Within r2SCAN+rVV10, BaCeN2 (space group P63/mmc) is found to have a bulk modulus K of 117 GPa.

Within r2SCAN meta-GGA, tetragonal Sn2ZnCdCu4S8 (space group P-42m) is found to have a bulk modulus K of 74 GPa.